First-principles data

With PBEsol, we obtain for a lithium-for-copper substitution (Li_Cu) in NaCu2 intermetallic [Fd-3m] (1/16 substitution) a density of electronic states g(E) within roughly 0.4 eV on either side of the Fermi level of 0.283 states/eV per atom.
With r2SCAN, we obtain for a chlorine-for-boron substitution (Cl_B) (site 1 of 3) in hP12-tungsten diboride (1/32 substitution) a density of electronic states g(E) within roughly 0.4 eV on either side of the Fermi level of 0.285 states/eV per atom.
With RPBE, we obtain for an aluminum-for-germanium substitution (Al_Ge) in GeSi4C [P3m1] (1/4 substitution) a density of electronic states g(E) within roughly 0.4 eV on either side of the Fermi level of 0.126 states/eV per atom.
With PBE, we obtain for Li2CuP (lithium copper phosphide) [P63/mmc] a density of electronic states g(E) within roughly 0.4 eV on either side of the Fermi level of 0.083 states/eV per atom.
With PBEsol, we obtain for neutral antisite aluminum on the gallium sublattice (Al_Ga) (next to 4 N) in Ga2Al2N3P [Pmm2] (32-atom supercell) a density of electronic states g(E) within roughly 0.4 eV on either side of the Fermi level of 0.049 states/eV per atom.
Calculations on Na2PdAuPb2 [F222] with r2SCAN yield a density of electronic states g(E) within roughly 0.4 eV on either side of the Fermi level of 0.311 states/eV per atom and an energy relative to the composition-weighted average of NaAuPb and NaPdPb in their Fmmm forms of -10.03 meV per atom.
Calculations on TaSiC2 [P63mc] with r2SCAN yield a density of electronic states g(E) within roughly 0.4 eV on either side of the Fermi level of 0.311 states/eV per atom.
Calculations on delta-SnAu with r2SCAN yield a density of electronic states g(E) within roughly 0.4 eV on either side of the Fermi level of 0.347 states/eV per atom.
With PBE, we obtain for a neutral Sc vacancy in BaSc4Si3 [P4/mmm] (32-atom cell) a density of electronic states g(E) within roughly 0.4 eV on either side of the Fermi level of 0.808 states/eV per atom.
Calculations on a neutral vacancy on the lithium sublattice (V_Li) in B32 LiGa (32-atom supercell) with PBEsol yield a density of electronic states g(E) within roughly 0.4 eV on either side of the Fermi level of 0.103 states/eV per atom.
Calculations on Sr3Li intermetallic [Fm-3m] with PBE yield a density of electronic states g(E) within roughly 0.4 eV on either side of the Fermi level of 0.970 states/eV per atom and an orientation-averaged ρλ product of 25.12 10⁻¹⁶ Ω m².
Calculations on Hf3WC4 (hafnium tungsten carbide) [P4/mmm] with PBEsol yield a density of electronic states g(E) within roughly 0.4 eV on either side of the Fermi level of 0.323 states/eV per atom.
Calculations on a nanosheet of MnPTe3 with r2SCAN yield a density of electronic states g(E) within roughly 0.4 eV on either side of the Fermi level of 0.295 states/eV per atom, a spin polarization P close to the Fermi level of 33.85 % and a maximum site-projected spin moment of 4.249 μB.
With PBE, we obtain for a nanosheet of ordered W0.5Mo0.5TeS a density of electronic states g(E) within roughly 0.4 eV on either side of the Fermi level of 0.257 states/eV per atom.
With PBEsol, we obtain for a tungsten-for-scandium substitution (W_Sc) in B2 ScCu (1/16 substitution) a density of electronic states g(E) within roughly 0.4 eV on either side of the Fermi level of 0.864 states/eV per atom.
Calculations on P substituting for As (8-fold site) in RbCd4As3 [R-3m] (1 in 12) with PBEsol yield a density of electronic states g(E) within roughly 0.4 eV on either side of the Fermi level of 0.084 states/eV per atom.